According to PET-OMat-S (machine-learned potential), WGeSi in I4mm has a bulk modulus B of 188 GPa.
At the DFT (PBE) level, Li8VO6 in R-3 (at the lattice parameters of Li8HfO6) shows a magnetic moment of 0.07 Bohr magnetons per atom.
According to rVV10, GeBi3GaSe7 in P3m1 has a volume per atom of 27.4 A^3/atom.
According to r2SCAN meta-GGA, Sc2InN3 in P-3m1 has a volume per atom of 11.8 A^3/atom.
According to PET-OMat-S+D3(BJ) (machine-learned potential), zinc silicon nitride in R3m (ε_biax = -2.4% in the (0001) plane) has a minimum optical phonon frequency ω_min at the Γ point (imaginary modes negative) of 150.4 cm⁻¹.
At the DFT (PBE) level, ScN in P63/mmc (+0.75% biaxial strain in the (0001) plane) shows a CBM effective mass of 0.37 mₑ.
At the PET-OMat-S (machine-learned potential) level, AlFeCo2 in P4/mmm shows a polycrystalline shear modulus in the Voigt-Reuss-Hill approximation of 99.05 GPa, a Young's modulus (Voigt–Reuss–Hill average) of 251.6 GPa, an elastic stiffness c11 of 336.5 GPa, an elastic stiffness c12 of 72.24 GPa, an elastic stiffness c13 of 139.3 GPa and an elastic stiffness c33 of 266.2 GPa.
According to PET-OMat-S (machine-learned potential), ordered Sc0.25Ga0.25Al0.5N in P-42m has a volume per atom of 11.9 A^3/atom.
At the revPBE level, HfFe2 in Fd-3m shows a volume per atom of 14.6 A^3/atom.
At the DFT (PBEsol) level, LiIr in P-6m2 shows a minimum optical phonon frequency ω_min at the Γ point (imaginary modes negative) of 193.8 cm⁻¹.
At the DFT (PBE) level, Al4SbPS3 in P-6m2 (at p = 2 GPa) shows a volume per atom of 20.5 A^3/atom.
At the DFT (PBE) level, yttrium niobate in I4_1md shows a hole eff. mass (directional harmonic avg.) of 2.048 mₑ.